First-principles data

Compound  Symmetry  Case  Theory  Lattice thermal conductivity (a) [W/(m K)]  Lattice thermal conductivity (b) [W/(m K)]  Lattice thermal conductivity (c) [W/(m K)]
MnTa2O6  P42/mnm  at 600 K  r2SCAN+U  3.4  3.4  3.1